Calculated properties

crystal & case & functional & remark & result \\
\hline
amorphous In-Ga-Zn-O (In:Ga:Zn = 10:1:1) & In atom (bonded to 5 O; 3.78 Å from the defect) at an O vacancy holding one H (charge +1; as H on metal; the missing O was bonded to 1 In, 1 Ga and 1 Zn; nearest metals Ga at 1.8 Å, Zn at 2.0 Å, In at 2.2 Å, In at 3.3 Å and In at 3.7 Å) & r2SCAN & such values missed their lab check, which had only other elements; a learned potential made the glass; the structure isn't a minimum in HSE06 & quadrupole coupling constant C_Q of ¹¹⁵In -188 MHz; EFG asymmetry parameter η 0.12 \\
amorphous In-Zn oxide (In:Zn = 2:1) & In atom (bonded to 5 O; to 4 O without the defect; 2.87 Å from the defect) at interstitial H (charge +1; as a hydroxyl; nearest metals In at 2.6 Å, In at 2.7 Å, In at 2.8 Å, In at 2.9 Å and In at 3.0 Å) & HSE06 on r2SCAN geometries & such values missed their lab check, which had only other elements; a learned potential made the glass & quadrupole coupling constant C_Q of ¹¹⁵In 210 MHz \\
amorphous In-Ga-Zn-O (In:Ga:Zn = 3:2:1) & In atom (bonded to 5 O at 2.09 to 2.21 Å), quenched sample no. 8, free of defects & r2SCAN & such values missed their lab check, which had only other elements; a learned potential made the glass & quadrupole coupling constant C_Q of ¹¹⁵In -130 MHz; EFG asymmetry parameter η 0.63 \\
amorphous In-Zn oxide (In:Zn = 5:1) & In atom (bonded to 5 O; 3.48 Å from the defect) at an O vacancy holding two H (charge 0; as two H on metals; the missing O was bonded to 2 In and 1 Zn; nearest metals Zn at 1.9 Å, In at 2.2 Å, In at 2.4 Å, Zn at 3.2 Å and In at 3.4 Å) & HSE06 on r2SCAN geometries & such values missed their lab check, which had only other elements; a learned potential made the glass; the structure isn't a minimum in HSE06 & quadrupole coupling constant C_Q of ¹¹⁵In 325 MHz \\